formula & space group & system & functional & remark & result & expt. \\
\hline
free-standing (111) slab of nonpolar orthorhombic (Pbcn) HfO$_2$ with 4 cation layers & - & indexed with a = 4.9 Å, b = 5.7 Å, c = 5.2 Å, no adsorbates & one-shot HSE06 on r2SCAN+rVV10 orbitals and geometries & not checked against measurements; it may have no barrier to the lower form; only metastable & specific surface energy (mean of both faces) 1.36 J/m^2; total energy relative to the bulk m-phase (P21/c) 575.3 meV per cation & - \\
MoSi2 & I4/mmm & (101) surface, outer planes as cut: Si/Si/Mo/Si at depths of 0.0/1.0/2.0/3.0 Å, axes: 3.2 × 3.2 × 7.9 Å & r2SCAN+rVV10//rev-vdW-DF2 & not checked against measurements & specific surface energy (at mid-range chemical potentials) 3.23 J/m^2 & - \\
free-standing θ-Al$_2$O$_3$(001) slab (C2/m) with 8 cation layers & - & indexed with a = 11.8 Å, b = 2.9 Å, c = 5.6 Å, no adsorbates & r2SCAN+rVV10 & not checked against measurements & specific surface energy (mean of both faces) 2.31 J/m^2; energy relative to the bulk α (corundum, R-3c) phase 385.5 meV per cation; energy of the crystal that it was cut from relative to the bulk α (corundum, R-3c) phase 76.9 meV per cation; abs(E$_{vac}$(top face) − E$_{vac}$(bottom face)) 0.00 eV & - \\
WSi$_2$ & - & (3 2 $\bar{3}$) face, C11b structure, unreconstructed, vicinal to (110) & DFT-PBEsol & not checked against measurements & specific surface energy 2.76 J/m^2 & - \\
freestanding Hf$_{0.5}$Zr$_{0.5}$O$_2$ membrane with (111) faces and 5 cation layers, derived from the polar oIII polymorph (Pca2_1) & - & polar axis c, Hf and Zr in alternate planes, with 1 × (O replaced by N on the positive face and H⁺ added on the negative face) per 45 Å² cell & r2SCAN on r2SCAN+rVV10 geometries & not checked against measurements & specific surface energy (mean of both faces, relative to the crystal and free NH3 and H2O at 0 K) 1.57 J/m^2; excess energy over the bulk monoclinic (P21/c) polymorph and free NH$_3$ and H$_2$O molecules at 0 K 499.5 meV per cation; E(parent bulk) − E(monoclinic P21/c bulk) 54.6 meV per cation; surface charge-pair formation energy E$_f$ with respect to the clean film (per pair, NH$_3$ in, H$_2$O out, favorable if negative) 0.888 eV & - \\
freestanding ZrO$_2$ membrane with (112) faces and 8 cation layers, derived from the tetragonal P42/nmc polymorph & - & uncapped and unpassivated, modeled in a 2×1 cell, hkl referred to a 3.6 × 3.6 × 5.2 Å unit cell & r2SCAN+rVV10 & not checked against measurements; it may have no barrier to the lower form; only metastable & specific surface energy (mean of both faces) 1.91 J/m^2; total energy relative to the bulk m-phase (P21/c) 611.0 meV per cation; E − E$_{min}$ (E$_{min}$: lowest energy found for this film) 30 meV per cation; abs(E$_{vac}$(top face) − E$_{vac}$(bottom face)) 0.00 eV & - \\
cubic AlN (100) slab model (rock salt, Fm-3m, 5 cation layers, no substrate) & - & clean surface & one-shot HSE06 on r2SCAN+rVV10 orbitals and geometries & not checked against measurements & specific surface energy (mean of both faces) 1.49 J/m^2; energy above the bulk wurtzite phase (P63mc) 616.2 meV per cation; energy of the crystal that it was cut from relative to the bulk wurtzite (P63mc) phase 314.4 meV per cation & - \\
substrate-free ultrathin film of anatase-type TiO$_2$ (parent space group I41/amd, (001) orientation, 4 cation layers) & - & clean surface & PBEsol on r2SCAN+rVV10 geometries & not checked against measurements & specific surface energy (mean of both faces) 1.10 J/m^2; abs(E$_{vac}$(top face) − E$_{vac}$(bottom face)) 0.00 eV & - \\
Ni2Si & Pnma & (101) surface, outer planes as cut: Si/Ni/Ni/Ni at depths of 0.0/0.2/0.3/0.7 Å, axes: 5.0 × 3.7 × 7.0 Å & RPBE//rev-vdW-DF2 & not checked against measurements & specific surface energy (at mid-range chemical potentials) 1.67 J/m^2 & - \\
NiAl & Pm-3m & (3 3 -1) surface, unreconstructed, vicinal to (110), second lowest-energy edge termination in PBEsol at midway chemical potentials, whose least coordinated atom is Ni with 7 neighbours, with 0.5 fewer Al atoms per period than the crystal and its terraces would have & DFT-PBEsol & not checked against measurements & specific surface energy (chemical potentials midway between the pure elements' limits) 2.17 J/m^2 & - \\
cubic MgO (100) slab model (rock salt, Fm-3m, 8 cation layers, no substrate) & - & 2×2 cell, with 1 × (O replaced by 2 Cl) on each face per 35 Å² cell & r2SCAN on r2SCAN+rVV10 geometries & not checked against measurements & specific surface energy (mean of both faces, relative to the crystal and free HCl and H2O at 0 K) 0.96 J/m^2; energy relative to the bulk rock salt (Fm-3m) phase and free HCl and H2O at 0 K 131.1 meV per cation; reaction energy relative to the bare film per O replaced by 2 Cl, consuming HCl and releasing H$_2$O (negative if favorable) -0.304 eV; abs(E$_{vac}$(top face) − E$_{vac}$(bottom face)) 0.00 eV & - \\
unsupported (010) thin film of β-phase (C2/m) Ga$_2$O$_3$ with a thickness of 5 cation layers & - & indexed with a = 12.2 Å, b = 3.0 Å, c = 5.8 Å, no adsorbates & LDA on r2SCAN+rVV10 geometries & not checked against measurements; it may have no barrier to the lower form; only metastable & specific surface energy (mean of both faces) 1.82 J/m^2; energy relative to the bulk β (C2/m) phase 784.6 meV per cation; abs(E$_{vac}$(top face) − E$_{vac}$(bottom face)) 0.73 eV & - \\
Ti & P63/mmc & (01-19) surface, unreconstructed, vicinal to (0001) & RPBE on rescaled PBEsol geometries & not checked against measurements & specific surface energy 1.90 J/m^2 & Ti (Im-3m): mean surface energy 1.7 J/m² (high temperature, near melting point) \\
NbSi$_2$ & P6$_4$22 & (10$\bar{1}$2) surface plane, outer planes as cut: Si/Si2/Si/NbSi at depths of 0.0/0.5/0.9/1.3 Å & r2SCAN+rVV10//rev-vdW-DF2 & not checked against measurements & specific surface energy (at mid-range chemical potentials) 2.37 J/m^2 & - \\
RuAl & Pm$\bar{3}$m & (5 5 $\bar{1}$) face, unreconstructed, vicinal to (110), second most stable step-edge termination (PBEsol, mid-range chemical potentials), lowest-coordinated atom 7-fold Ru, deficit of 0.5 Al atoms per period relative to bulk plus terraces & DFT-PBEsol & not checked against measurements & specific surface energy (chemical potentials midway between the pure elements' limits) 2.92 J/m^2 & - \\
Al3Ta & I4/mmm & (110) surface, outer planes as cut: Al2/AlTa/Al2/AlTa at depths of 0.0/1.4/2.7/4.1 Å, axes: 3.8 × 3.8 × 8.6 Å & rev-vdW-DF2 & not checked against measurements & specific surface energy (at mid-range chemical potentials) 1.38 J/m^2; specific surface energy (Al-poor limit) 1.51 J/m^2; specific surface energy (Al-rich limit) 1.25 J/m^2 & - \\